First-principles data

NaPd3Si2 (No. 44), neutral missing silicon atom (v(Si)) (site 1 of 2), cell size N_atoms = 36 by DFT (PBEsol) → electronic density of states near the Fermi level (within about 0.4 eV) 0.285 states/eV per atom
LaTiGe (No. 129), (100) facet, 8.2 Å thick by DFT (PBEsol) → electron work function 3.07 eV
Cs2LuAgCl6 (No. 225), neutral missing cesium atom (v(Cs)), cell size N_atoms = 40 by optB88-vdW → total spin magnetic moment of the cell 0.934 Bohr magnetons, maximum local spin moment 0.095 Bohr magnetons
Zr2InN (R-3m), (11-20) surface, 8.1 Å film by HSE12s (remark: doubtful: it includes the strain energy of another functional's geometry) → E_surf 1.71 J/m²